Calculations on Cs<sub>3</sub>Mg<sub>2</sub>Cl<sub>7</sub> (I4/mmm) with r2SCAN+rVV10 yield a ∂E<sub>g</sub>/∂p of 163 meV/GPa, a calculated dE_g/d ln V of -4.68 eV, a calculated slope of the minimum direct gap vs. ln(V/V<sub>0</sub>) of -4.52 eV and an inverse volume compressibility of 28.7 GPa.
Calculations on BaSi(PO<sub>4</sub>)<sub>2</sub> (C2/m) with r2SCAN yield a ∂E<sub>g</sub>/∂p of 68.0 meV/GPa, a calculated dE_g/d ln V of -5.28 eV, a calculated slope of the minimum direct gap vs. ln(V/V<sub>0</sub>) of -5.45 eV and an inverse volume compressibility of 77.6 GPa.
Calculations on TlMgInCl<sub>6</sub> (P-31c) with r2SCAN+rVV10 yield a ∂E<sub>g</sub>/∂p of -223 meV/GPa, a calculated dE_g/d ln V of 4.50 eV, a calculated slope of the minimum direct gap vs. ln(V/V<sub>0</sub>) of 4.47 eV and an inverse volume compressibility of 20.2 GPa.
Calculations on CaCo3(P2O7)2 (P21/c) with r2SCAN+U yield a ∂E<sub>g</sub>/∂p of -9.9 meV/GPa, a calculated dE_g/d ln V of 0.99 eV, a calculated slope of the minimum direct gap vs. ln(V/V<sub>0</sub>) of 0.98 eV, a logarithmic volume derivative of the magnetic moment of 0.01 and an inverse volume compressibility of 100 GPa.
Calculations on LaCr(PO<sub>4</sub>)<sub>2</sub> (P-3) with r2SCAN+U yield a ∂E<sub>g</sub>/∂p of 51.0 meV/GPa, a calculated dE_g/d ln V of -3.42 eV, a logarithmic volume derivative of the magnetic moment of 0.03 and an inverse volume compressibility of 66.9 GPa.
Calculations on C<sub>3</sub>H<sub>5</sub>N<sub>3</sub>S (P2<sub>1</sub>/c) with r2SCAN+rVV10 yield a ∂E<sub>g</sub>/∂p of -188 meV/GPa, a calculated dE_g/d ln V of 2.10 eV, a calculated slope of the minimum direct gap vs. ln(V/V<sub>0</sub>) of 2.06 eV and an inverse volume compressibility of 11.2 GPa.
With r2SCAN+rVV10, we obtain for Sn2TeSe3 (Pm) a ∂E<sub>g</sub>/∂p of -39.8 meV/GPa, a calculated dE_g/d ln V of 0.94 eV, a calculated slope of the minimum direct gap vs. ln(V/V<sub>0</sub>) of 0.26 eV and an inverse volume compressibility of 23.6 GPa.
Calculations on monoclinic strontium cobalt tungsten oxide Sr2CoWO6 (C2/m, monoclinic) with r2SCAN+U yield a ∂E<sub>g</sub>/∂p of -25.3 meV/GPa, a calculated dE_g/d ln V of 3.78 eV, a calculated slope of the minimum direct gap vs. ln(V/V<sub>0</sub>) of 3.17 eV, a logarithmic volume derivative of the magnetic moment of 0.00 and an inverse volume compressibility of 149 GPa.
With r2SCAN+rVV10, we obtain for CsGa<sub>3</sub>S<sub>5</sub> (P2<sub>1</sub>/c) a ∂E<sub>g</sub>/∂p of 78.1 meV/GPa, a calculated dE_g/d ln V of -1.80 eV, a calculated slope of the minimum direct gap vs. ln(V/V<sub>0</sub>) of -1.85 eV and an inverse volume compressibility of 23.0 GPa.
Calculations on Cu2ZnIn2S5 (Cm) with r2SCAN yield a ∂E<sub>g</sub>/∂p of 46.1 meV/GPa, a calculated dE_g/d ln V of -3.41 eV, a calculated slope of the minimum direct gap vs. ln(V/V<sub>0</sub>) of -3.39 eV and an inverse volume compressibility of 74.0 GPa.
With r2SCAN, we obtain for BaSrV<sub>4</sub>N<sub>8</sub> (P-31m) a ∂E<sub>g</sub>/∂p of 13.0 meV/GPa, a calculated dE_g/d ln V of -1.20 eV, a calculated slope of the minimum direct gap vs. ln(V/V<sub>0</sub>) of -1.13 eV and an inverse volume compressibility of 92.5 GPa.
Calculations on ZnVSiO5 (P-1) with r2SCAN+U yield a ∂E<sub>g</sub>/∂p of -14.1 meV/GPa, a calculated dE_g/d ln V of 1.82 eV, a calculated slope of the minimum direct gap vs. ln(V/V<sub>0</sub>) of 1.12 eV, a logarithmic volume derivative of the magnetic moment of 0.47 and an inverse volume compressibility of 129 GPa.